Simulation summary

r2SCAN gives N_S at the S core of the 30° Shockley partial dislocation in ZnS (zinc sulphide) (space group F-43m, no. 216) (Burgers vector 1/6⟨112⟩, line along ⟨110⟩, glide plane (111), core structure: glide set, unreconstructed, one defect per 15.2 Å of line) (remark: this method missed its lab check in Si; only the best place tried, as it's hardly bound or is repelled; includes the potential of a charged line, which depends on the cell) a dislocation binding energy with the Fermi level at the middle of the band gap, positive if attractive, defect charge -1 in the bulk and +1 at the dislocation core of -0.38 eV.

ωB97X-D3(BJ) predicts that the protonolysis reaction AlF3 + (CH3)3CNH2 → Al((CH3)3CNH)F2 + HF in the gas phase has a R_Al–F (reacting bond in reactant 1) of 1.64 Å, a Mayer bond order of the reacting Al-F bond in the first reactant of 1.15, a net charge on the Al atom in reactant 1 by Hirshfeld partitioning of 0.86 e, a second reactant's reacting H–N bond length of 1.02 Å and a Mayer bond order of the second reactant's reacting hydrogen–nitrogen bond of 0.99.

r2SCAN predicts that an O atom (bonded to 1 In and 2 Ga; 3.03 Å from the defect) at an O vacancy (charge +2; the missing O was bonded to 1 In and 2 Ga; nearest metals In at 2.2 Å, Ga at 2.4 Å, Ga at 2.8 Å, In at 2.9 Å and In at 3.4 Å) in amorphous In-Ga oxide (In:Ga = 1:1) (remark: not checked against measurements; a learned potential made the glass; includes a lasting rearrangement of the glass; without the cell's charged background, about 0.2 eV higher per unit of positive charge; with the core hole its sign may differ) has an initial-state O 1s core-level binding energy shift relative to the O average in the defect-free film of -0.31 eV and an initial-state ΔBE(O 1s) vs. the same atom without the defect of 0.17 eV.

r2SCAN + Kubo-Greenwood on PBEsol geometries gives Cl randomly substituted for W in W (tungsten) (space group Im-3m, no. 229) (12.0 defects per 100 lattice sites, static lattice, directionally averaged) (remark: spin-orbit coupling, which is left out, would probably raise it; the lattice partly rebuilt itself on relaxing) a residual resistivity ρ0 of 127 μΩ·cm and a ρ_res/c (c = defect concentration) of 11 μΩ cm per % of sites.

transition-state theory with Eckart tunneling on PW6B95-D3(BJ)//ωB97X-D3(BJ) gives the gas-phase reaction of Ir(Me-amd)(CO)2 with CH3CH2I by oxidative addition to form Ir(Me-amd)(C2H5)I(CO)2 (Me-amd: N,N'-dimethylacetamidinate) (remark: the same calculation in ωB97M-V missed its lab check on rates; may be far slower at low pressure; backside and radical paths weren't searched) a log₁₀ of the rate coefficient in cm³ molecule⁻¹ s⁻¹ at 100 °C in the high-pressure limit of -37.4, a log₁₀ of the rate coefficient in cm³ molecule⁻¹ s⁻¹ at 200 °C in the high-pressure limit of -32.7, a log₁₀ of the rate coefficient in cm³ molecule⁻¹ s⁻¹ at 300 °C in the high-pressure limit of -29.7 and a log₁₀ of the rate coefficient in cm³ molecule⁻¹ s⁻¹ at 400 °C in the high-pressure limit of -27.5.

LAK on r2SCAN geometries predicts that a Ga atom (with a share of the trapped electrons; neighbours O at 1.86, 1.95 and 1.98 Å; nearest metal In at 2.62 Å; 1.84 Å from the defect) at an O vacancy holding one H (charge -1; as H on metal; the missing O was bonded to 3 In and 1 Ga; nearest metals Ga at 1.8 Å, In at 2.2 Å, In at 2.4 Å, In at 2.5 Å and Ga at 3.4 Å) in amorphous indium gallium zinc oxide with an atomic ratio of In:Ga:Zn = 2:1:2 (remark: such values missed their lab check; a learned potential made the glass; it may ionize in a larger cell; metals trap two of the electrons, and in HSE06 such forms are almost never as stable as charge +1) has a C_Q(⁷¹Ga) of -27.8 MHz and an EFG asymmetry parameter η of 0.35.

ωB97M-V//r2SCAN+rVV10 gives SiH(NMe2)3 adsorbed on 4H-SiC(0001), with one H on each top Si atom (undissociated, 1.02 molecules/nm²) (remark: not checked against measurements) an Ead (negative values indicate attraction to the surface) of -0.60 eV.

DD-PBE0 on HSE06 geometries gives Ge-site Zn (Zn_Ge) in argutite (germania) (charge 0, spin 1, about Cs symmetry, nucleus: Zn with 6 O at 1.94 to 2.09 Å, part of the defect, 2.09 Å from the atom with the most spin) (remark: the isotropic part lacks core polarization) an isotropic hyperfine coupling constant of ⁶⁷Zn of -32.5 MHz and a ⁶⁷Zn dipolar hyperfine coupling T (A∥ = a_iso + 2T) of 10.8 MHz.

harmonic transition-state theory on optB88-vdW//rev-vdW-DF2 predicts that the loss of one Br atom from adsorbed MoBr4 to the Mo(110) surface, leaving MoBr3* and Br*, at an aluminum precoverage of 14.3 atoms per nm² (slab area 1.12 × 10⁻¹⁴ cm² per cell) (remark: the same calculation in rev-vdW-DF2 missed its lab check on clean surfaces' barriers; it may split as it lands; may be too fast, as any rise to the separated fragments isn't counted) has a log10 k_fwd (s⁻¹) at 200 °C of 11.1, a log10 k_fwd (s⁻¹) at 300 °C of 11.3 and a log10 k_fwd (s⁻¹) at 400 °C of 11.5.

r2SCAN + T-matrix and Boltzmann transport gives Al-site Fe (Fe_Al) in zinc-blende aluminum phosphide (neutral defect with 5 unpaired electrons, concentration 1 × 10²⁰ cm⁻³) (remark: this method missed its lab check; leaves out scattering by the defect's spin or reorientation) a relative reduction in κph (300 K) of 39 % and a defect-induced thermal resistivity at 300 K of 6.1 m K/kW.

a mean-field microkinetic model on rev-vdW-DF2 (worse than guessing on published processes) predicts that thermal ALD of CoSi2 on Co/Si-terminated CoSi2(110) from Co(iPr-amd)2, then SiCl4, then H2 (doses: 10 Pa for 2 s then 100 Pa for 10 s then 100 Pa for 10 s, with 5 s purges, iPr-amd: N,N'-diisopropylacetamidinate) (remark: this model missed its lab check; the precursor already loosens a ligand as it lands; the model has no sink for the precursor's carbon, so any that stays limits growth; some by-products' volatility is assumed; self-limited growth, with solid Si3N4 favoured) has a net growth per cycle of cobalt at a deposition temperature of 400 °C of 0.61 atoms/nm² and a net growth per cycle of silicon at a deposition temperature of 400 °C of 1.1 atoms/nm².

ωB97M-V/SMD//B3LYP-D4 gives the breaking of the W-O bond in a cluster model of WO3, WO2(OH)-OWO2OH, on reaction with Cl⁻ in the aqueous phase (1 M etchant, 3 more waters treated explicitly, bond from the metal to the incoming group forms first) (remark: this method missed its lab check; rough, as its top isn't a saddle; the metal has fewer neighbors than in many solids, so may react far more easily than its film; the metal may hold too few waters; ωB97M-V's barriers on metals are below measured ones; forms with a further bridge, which can be much lower, were left out) a ΔG‡ at 25 °C (maximum rise in G from the reactants or any prior minimum) of 43.0 kJ/mol and a base-10 logarithm of the per-bond Eyring rate in s⁻¹ at 25 °C and an etchant concentration of 1 mol L⁻¹ of 5.3.

DD-r2SCAN predicts that the complex formed by Hf-site Zr and Hf-site Zr (Zr_Hf–Zr_Hf) in baddeleyite-type hafnia (spin-polarized, total moment 0 μB at charge state 0 and 1 μB at charge state -1) (remark: from an extrapolated curve; such barriers missed their lab check, and real ones can be far lower) has a classical barrier for electron capture at charge state 0 (configuration-coordinate diagram) of 0.01 eV and a non-radiative electron-capture barrier by Marcus theory, starting from charge state 0 of 0.02 eV.

r2SCAN predicts that the complex formed by N-site P and a N interstitial (P_N–N_i) in wurtzite gallium nitride (charge 0, Cs symmetry, atom: the defect's N, with 1 P and 3 Ga as neighbours) has an Einstein frequency along the stiffest axis (all other atoms fixed) of 851 cm^-1, an Einstein wavenumber along the intermediate principal axis (all other atoms fixed) of 718 cm^-1 and a single-atom vibrational frequency in the softest direction with all other atoms frozen of 390 cm^-1.

r2SCAN on r2SCAN+rVV10 geometries predicts that a surface Cu atom (bonded to 9 Cu, and to C of the adsorbate; 0.1 Å above the adsorbate-free surface's top heavy atom; one of 6 alike) beside the adsorbed product of the step Co(C5H5)(CO)* → Co(C5H5)* + CO* (earlier: CoCp(CO)2 dissociates at its bond to CO) on pristine Cu(111) (adsorbate coverage of 1.14 per nm²) (remark: may be in another magnetic state; the product may have lower forms) has a Bader effective charge of copper in the ground state of 0.11 e, a Q_Bader of Cu (final state, incl. core-hole charge) of 0.57 e and a range of initial-state Cu 2p3/2 core-level shifts among like atoms (max − min) of 0.10 eV.

r2SCAN on HSE06 geometries gives the complex formed by B-site Mg and a N-on-B antisite (Mg_B–N_B) in h-boron nitride (at the measured lattice, charge 0, spin 1/2, about C1 symmetry, nucleus: Mg with 4 N at 1.88 to 2.20 Å, part of the defect, 2.83 Å from the atom with the most spin) (remark: the isotropic part lacks core polarization) an isotropic HFCC of magnesium-25 of -2.48 MHz and an axial component b of the ²⁵Mg hyperfine tensor (A∥ = A_iso + 2b) of -0.46 MHz.